First-principles data

When the gas-phase oxidative addition IrH(PF3)3 + HCl → IrH2Cl(PF3)3 is calculated with transition-state theory with Eckart tunneling on ωB97M-V//ωB97X-D3(BJ) (remark: this method missed its lab check on rates; may be far slower at low pressure), the log10 of the high-pressure-limit rate constant (cm³ molecule⁻¹ s⁻¹) at 100 °C is -14.0, the log10 of the high-pressure-limit rate constant (cm³ molecule⁻¹ s⁻¹) at 200 °C is -14.0, the log10 of the high-pressure-limit rate constant (cm³ molecule⁻¹ s⁻¹) at 300 °C is -13.9 and the log10 of the high-pressure-limit rate constant (cm³ molecule⁻¹ s⁻¹) at 400 °C is -13.9.
When the gas-phase reaction of Al(N(CH3)2)3 with CH3 to form Al(CH3NCH2)(N(CH3)2)2 and CH4 is calculated with transition-state theory with Eckart tunneling on r²SCAN-D4//ωB97X-D3(BJ), the log10 of the high-pressure-limit rate constant (cm³ molecule⁻¹ s⁻¹) at 100 °C is -14.7, the log10 of the high-pressure-limit rate constant (cm³ molecule⁻¹ s⁻¹) at 200 °C is -14.4, the log10 of the high-pressure-limit rate constant (cm³ molecule⁻¹ s⁻¹) at 300 °C is -14.0 and the log10 of the high-pressure-limit rate constant (cm³ molecule⁻¹ s⁻¹) at 400 °C is -13.8.
We ran transition-state theory with Eckart tunneling on ωB97M-V//ωB97X-D3(BJ) on the gas-phase protolysis Cu(dmap)2 + (CH3)2NNH2 → Cu(CH3N(CH3)NH)(dmap) + Hdmap (Hdmap: 1-dimethylamino-2-propanol, dmap: 1-dimethylamino-2-propoxide) (remark: this method missed its lab check on rates) and found that its log10 of the high-pressure-limit rate constant (cm³ molecule⁻¹ s⁻¹) at 100 °C is -20.0, its log10 of the high-pressure-limit rate constant (cm³ molecule⁻¹ s⁻¹) at 200 °C is -18.6, its log10 of the high-pressure-limit rate constant (cm³ molecule⁻¹ s⁻¹) at 300 °C is -18.2 and its log10 of the high-pressure-limit rate constant (cm³ molecule⁻¹ s⁻¹) at 400 °C is -17.9.
We ran transition-state theory with Eckart tunneling on ωB97M-V//ωB97X-D3(BJ) on the gas-phase reaction Sn(CH3)4 + HI → Sn(CH3)3I + CH4 (remark: this method missed its lab check on rates) and found that its log10 of the high-pressure-limit rate constant (cm³ molecule⁻¹ s⁻¹) at 100 °C is -24.2, its log10 of the high-pressure-limit rate constant (cm³ molecule⁻¹ s⁻¹) at 200 °C is -21.9, its log10 of the high-pressure-limit rate constant (cm³ molecule⁻¹ s⁻¹) at 300 °C is -20.3 and its log10 of the high-pressure-limit rate constant (cm³ molecule⁻¹ s⁻¹) at 400 °C is -19.1.
When the gas-phase reaction SiH2Cl2 + HBr → SiH2BrCl + HCl is calculated with transition-state theory with Eckart tunneling on PW6B95-D3(BJ)//ωB97X-D3(BJ) (remark: the same calculation in ωB97M-V missed its lab check on rates), the log10 of the high-pressure-limit rate constant (cm³ molecule⁻¹ s⁻¹) at 100 °C is -32.5, the log10 of the high-pressure-limit rate constant (cm³ molecule⁻¹ s⁻¹) at 200 °C is -28.3, the log10 of the high-pressure-limit rate constant (cm³ molecule⁻¹ s⁻¹) at 300 °C is -25.5 and the log10 of the high-pressure-limit rate constant (cm³ molecule⁻¹ s⁻¹) at 400 °C is -23.6.
We ran transition-state theory with Eckart tunneling on r²SCAN-D4//ωB97X-D3(BJ) on the oxidative addition of CH3OH to Rh(hfac)(CO) in the gas phase, giving RhH(CH3O)(hfac)(CO) (hfac: hexafluoroacetylacetonate) (remark: the same calculation in ωB97M-V missed its lab check on rates; may be far slower at low pressure) and found that its log10 of the high-pressure-limit rate constant (cm³ molecule⁻¹ s⁻¹) at 100 °C is -11.4, its log10 of the high-pressure-limit rate constant (cm³ molecule⁻¹ s⁻¹) at 200 °C is -12.1, its log10 of the high-pressure-limit rate constant (cm³ molecule⁻¹ s⁻¹) at 300 °C is -12.5 and its log10 of the high-pressure-limit rate constant (cm³ molecule⁻¹ s⁻¹) at 400 °C is -12.8.
When the vapor-phase ligand metathesis of MoH(O)2Br with AlH3 giving MoH2(O)2 and AlH2Br is calculated with transition-state theory with Eckart tunneling on CCSD(T)//ωB97X-D3(BJ) (remark: not checked against measurements; in ωB97M-V at 300 °C it's limited by collisions, so only an upper bound; overstated, as the saddle lies below the reactants; the pair may be trapped as a complex; its basis overbinds saddles with such heavy atoms, so the barrier is probably too low), the log10 of the high-pressure-limit rate constant (cm³ molecule⁻¹ s⁻¹) at 100 °C is -9.5, the log10 of the high-pressure-limit rate constant (cm³ molecule⁻¹ s⁻¹) at 200 °C is -9.5, the log10 of the high-pressure-limit rate constant (cm³ molecule⁻¹ s⁻¹) at 300 °C is -9.4 and the log10 of the high-pressure-limit rate constant (cm³ molecule⁻¹ s⁻¹) at 400 °C is -9.4.
We ran transition-state theory with Eckart tunneling on ωB97M-V//ωB97X-D3(BJ) on the gas-phase reaction WH2(CH3)4 + H2 → WH3(CH3)3 + CH4 (remark: this method missed its lab check on rates) and found that its log10 of the high-pressure-limit rate constant (cm³ molecule⁻¹ s⁻¹) at 100 °C is -20.1, its log10 of the high-pressure-limit rate constant (cm³ molecule⁻¹ s⁻¹) at 200 °C is -18.5, its log10 of the high-pressure-limit rate constant (cm³ molecule⁻¹ s⁻¹) at 300 °C is -17.5 and its log10 of the high-pressure-limit rate constant (cm³ molecule⁻¹ s⁻¹) at 400 °C is -16.7.
When the gas-phase protolysis Ir(MeCp)(chd) + HBr → Ir(chd)Br + MeCpH (MeCpH: 1-methylcyclopentadiene, chd: 1,3-cyclohexadiene) is calculated with transition-state theory with Eckart tunneling on ωB97M-V//ωB97X-D3(BJ) (remark: this method missed its lab check on rates), the log10 of the high-pressure-limit rate constant (cm³ molecule⁻¹ s⁻¹) at 100 °C is -27.5, the log10 of the high-pressure-limit rate constant (cm³ molecule⁻¹ s⁻¹) at 200 °C is -24.6, the log10 of the high-pressure-limit rate constant (cm³ molecule⁻¹ s⁻¹) at 300 °C is -22.7 and the log10 of the high-pressure-limit rate constant (cm³ molecule⁻¹ s⁻¹) at 400 °C is -21.4.